Calculated properties

formula & space group & case & theory & remark & result \\
\hline
tetragonal (P42/nmc) phase of Hf0.5Zr0.5O2 doped with Sr on 3.12% of cation sites, with 1.56% of the O sites vacant for charge compensation & - & polar-phase (001) in-plane lattice, ε_∥ = -1%, this phase in its lowest-energy epitaxial orientation, single quasirandom Zr16Hf15SrO63 supercell & DFT (LDA) & the same calculation in r2SCAN+rVV10 missed its lab check & energy above the polar Pca2_1 film 27.4 meV per formula unit \\
MoOCl3 + N2H4 → Mo(NH2NH)(OH)Cl3 (addition, gas phase) & - & - & r²SCAN-D4//ωB97X-D3(BJ) & not checked against measurements & ΔH_rxn at 298 K -56.4 kJ/mol \\
c-HfO2 (111) slab in vacuum (Fm-3m, 5 cation layers) & - & 1 HF adsorbed on each surface per 44 Å² cell & PBEsol on r²SCAN+rVV10 geometries & not checked against measurements; the film left that phase as it relaxed, and what it became depends on the search & surface excess energy per unit area relative to the parent crystal and gaseous HF at 0 K, averaged over both sides 0.146 J/m2; E_form from bulk monoclinic P21/c and free molecular HF at 0 K 243.5 meV per cation \\
Al2Au & Fm-3m, cubic & freestanding (100) thin film (t = 0.5 nm), 3 atomic planes, both outermost planes Al, [011] transport at 300 K, from projections onto atom-centered spheres & DFT (r2SCAN) & - & layer-resolved ballistic conductance fraction (layer 1 from the top, Al plane) 33.0 %; layer-resolved ballistic conductance fraction (layer 2 from the top, Au plane) 34.1 % \\
net deposition reaction WBr5 (g) + 5⁄2 CH3OH (g) -> W (s) + 5⁄2 HCHO (g) + 5 HBr (g) & - & - & rev-vdW-DF2 & this method missed its lab check, putting depositions too far uphill & ΔE_rxn (electronic) 3.82 eV; reaction free energy at 200 °C with each gas at 1 bar 0.56 eV; reaction free energy at 300 °C with each gas at 1 bar 0.04 eV; reaction free energy at 400 °C with each gas at 1 bar -0.48 eV \\
Ru(10-10) surface carrying 4.4 adsorbed iodine atoms per nm², with no termination before adsorption & - & simulation cell with a 0.92 nm² cross-section parallel to the surface & r²SCAN+rVV10 & from a provisional projection; r2SCAN+rVV10's magnetism here may be an artefact & average ICOHP of the I-Ru bonds for added I coordinated to 2 Ru -2.30 eV; mean BO(I–Ru) by ICOBI, added I bonded to 2 Ru 0.42 \\
layered hexagonal (held flat) Al0.67Sc0.33N with Y on 16.7% of the cation sites & - & clamped to the wurtzite phase's (0001) plane at 0% biaxial strain, one quasi-random Al24Sc16Y8N48 cell & DFT-PBEsol & not checked against measurements & a-axis lattice constant 3.413 Å; cell length c 4.595 Å \\
Ce_Ti-doped cubic SrTiO3 (Pm-3m) at 12.5% Ti-site occupancy (2.1×10^21 cm^-3) & - & periodic dopants in the neutral charge state, lattice vectors of the r2SCAN-relaxed undoped host, spin-orbit effects omitted & LAK on r²SCAN geometries & the same calculation in HSE06 missed its lab check; forms that distort the whole host were lower; other states lie between the host-like edges & theoretical bandgap shift upon doping, measured between the host-like band edges 0.168 eV \\
Si & - & substitutional Cd dopant, spin-polarized, total moment 1 μB at charge state -1 and 0 μB at charge state -2 & hybrid DFT (HSE06) & such energies were too low in their lab check & vertical luminescence energy for conduction-band electron capture, initial defect charge -1 0.19 eV; vertical absorption energy for exciting an electron from the defect at charge -2 to the conduction band 0.45 eV; E_em for hole capture at q = -2 (vertical, if radiative) 0.69 eV; vertical hole photoionization energy of the defect in charge state -1 0.95 eV \\
As2Se3 in non-crystalline form & - & one CO2 molecule, at one supercell's bottleneck, with a closest C–Se contact of 2.87 Å and its centre 1.46 Å from the nearest atom of the empty host & transition-state theory on r²SCAN+rVV10 & not checked against measurements; a learned potential made the glass; a lower path may be missing; the top is approximate, as no saddle converged; uncertain by an order of magnitude or more; a real film may be far more permeable & log₁₀ gas permeability in mol·m/(m²·s·Pa), that cell, dilute limit, 25 °C -31.5; log₁₀ gas permeability in mol·m/(m²·s·Pa), that cell, dilute limit, 200 °C -25.5; log₁₀ gas permeability in mol·m/(m²·s·Pa), that cell, dilute limit, 400 °C -22.4 \\
CdTe & - & As incorporated on the Cd sublattice & r²SCAN+rVV10 & - & d_min(As–Te), q = 0 2.76 Å; displacement of As from the lattice site in charge state 0 0.77 Å \\
one adsorbed Zn atom on an Rh(111) substrate & - & no reaction with the surface & DFT-PBEsol & the same calculation in r2SCAN+rVV10 missed its lab check & E_b = E_slab + E_atom − E_slab+atom 2.00 eV \\
homogeneous gas reaction B(CH3)3 + GeH2 → CH3B(CH3)GeH2CH3 (bond insertion) & - & - & transition-state theory with Eckart tunneling on r²SCAN-D4//ωB97X-D3(BJ) & the same calculation in ωB97M-V missed its lab check on rates; overstated, as the saddle lies below the reactants; may be far slower at low pressure & log10(k_∞/cm³ molecule⁻¹ s⁻¹) at 100 °C -9.4; log10(k_∞/cm³ molecule⁻¹ s⁻¹) at 200 °C -9.4; log10(k_∞/cm³ molecule⁻¹ s⁻¹) at 300 °C -9.4; log10(k_∞/cm³ molecule⁻¹ s⁻¹) at 400 °C -9.6 \\
wurtzite-phase Zn0.67Mg0.33O (0001) layer between two grounded Zr (0001) contacts & - & 8-cation-plane film with zigzag chains of the minority cation, hcp Zr strained to the film lattice, single domain, counting planes from the interface P is directed away from & r²SCAN+rVV10 & not checked against measurements; an interface reacted & layer-resolved density of states at E_F for cation layer 7 0.024 per eV per cation; layer-resolved density of states at E_F for cation layer 8 0.057 per eV per cation \\
the aqueous cleavage of the Si-N bond of Si(NH2)3-NH2 (a cluster model of silicon nitride) by NH3 & - & 3 further explicit waters, etchant at 1 mol/L, associative path & ωB97M-V/SMD//B3LYP-D4 & this method missed its lab check; in ωB97M-V/SMD it lies below a neighboring minimum, so is no barrier from that side & relative Gibbs energy of TS4 (Si-N bond breaking, 25 °C, separated reactants set to zero) 55.1 kJ/mol \\
clean Cu(111) surface & - & one impact of a neutral 50 eV Ar atom, polar angle of incidence 55°, impact parameters of 1.26 Å and 0.38 Å with respect to two first-layer Cu atoms, surface temperature 0 K, depth counted downward from the top host atom & r²SCAN molecular dynamics & one trajectory, not a mean & lattice kinetic energy of the slab at time 129.7 fs 4.42 eV; lattice kinetic energy of the slab at time 171.6 fs 4.40 eV \\